Calculated properties

Task: estimate the PBEsol on rescaled r2SCAN geometries result for (111) cleavage of NZr (Fm-3m) (cleaved along a stepped path, lateral cell parameters 6.49 Å, 6.49 Å and 60°) (remark: not checked against measurements; may be of another magnetic state).
Answer: relaxed work of separation (both faces together, for the lowest structure found in r2SCAN) 5.56 J/m²

Task: estimate the RPBE on rescaled r2SCAN geometries result for decohesion at a (111) layer of nickel atoms substituting for iridium in Ir (Fm-3m) (Ni coverage 3.91 atoms nm⁻² or 1 per 4 primitive 1×1 cells, no net cell charge, cleavage through a 2.22 Å interlayer gap) (remark: not checked against measurements; may be of another magnetic state).
Answer: relaxed work of separation (both faces together) 4.13 J/m²

Task: estimate the DFT-r2SCAN result for decohesion at a (100) layer of rhenium atoms substituting for molybdenum in Mo (Im-3m) (Re coverage 2.52 atoms nm⁻² or 1 per 4 primitive 1×1 cells, no net cell charge, cleavage through a 1.58 Å interlayer gap) (remark: not checked against measurements; r2SCAN probably overstates the clean faces' magnetism).
Answer: relaxed work of separation (both faces together) 6.85 J/m²

Q: What does DFT-r2SCAN give for cleavage on the (0001) plane of InGaZnO4 (R3m) (cation-ordered R3m structure, cut between atomic planes 1.96 Å apart, with O outermost on one side and Ga and O on the other) (remark: not checked against measurements; a lower structure may be missing; may depend on the slab's thickness)?
A: The relaxed work of separation (both faces together, in the 1×1 cell) is 3.41 J/m².

Task: estimate the r2SCAN+rVV10 on r2SCAN geometries result for cleavage on the (0001) plane of V2AlC (P63/mmc) (MAX-phase structure, cut between atomic planes 2.15 Å apart, with V outermost on one side and Al on the other) (remark: not checked against measurements; r2SCAN probably overstates the clean faces' magnetism).
Answer: relaxed work of separation (both faces together, in the 1×1 cell) 5.44 J/m², rigid work of separation (both faces together, unrelaxed) 5.48 J/m² and peak traction (in rigid separation, estimated at r2SCAN's peak opening) 32.6 GPa

Q: What does DFT-r2SCAN give for (111) cleavage of OSr (Fm-3m) (complementary Sr- and O-terminated surfaces, initial interplanar distance 1.49 Å at the cleavage plane) (remark: not checked against measurements; may depend on the slab's thickness)?
A: The relaxed work of separation (both faces together, in the 1×1 cell) is 6.88 J/m², the rigid work of separation (both faces together, unrelaxed) is 7.90 J/m² and the rigid work of separation per broken bond is 1.89 eV.

Q: What does DFT-r2SCAN give for (111) cleavage of AlN (F-43m) (complementary Al- and N-terminated surfaces, initial interplanar distance 1.89 Å at the cleavage plane) (remark: not checked against measurements; may depend on the slab's thickness)?
A: The relaxed work of separation (both faces together, in the 1×1 cell) is 7.56 J/m², the rigid work of separation (both faces together, unrelaxed) is 8.28 J/m² and the rigid work of separation per broken bond is 4.27 eV.

Task: estimate the r2SCAN+rVV10 on r2SCAN geometries result for (111) cleavage of CuPd (Pm-3m) (complementary Cu- and Pd-terminated surfaces, initial interplanar distance 0.86 Å at the cleavage plane) (remark: not checked against measurements).
Answer: relaxed work of separation (both faces together, in the 1×1 cell) 4.45 J/m², rigid work of separation (both faces together, unrelaxed) 4.64 J/m² and peak traction (in rigid separation, estimated at r2SCAN's peak opening) 24.8 GPa

Q: What does r2SCAN+rVV10 on r2SCAN geometries give for cleavage on the (100) plane of IrO2 (P42/mnm) (rutile-type structure, cut between atomic planes 0.53 Å apart, with O outermost on both sides) (remark: not checked against measurements; r2SCAN probably overstates the clean faces' magnetism)?
A: The relaxed work of separation (both faces together, in the 1×1 cell) is 5.29 J/m², the rigid work of separation (both faces together, unrelaxed) is 5.63 J/m² and the peak traction (in rigid separation, estimated at r2SCAN's peak opening) is 44.9 GPa.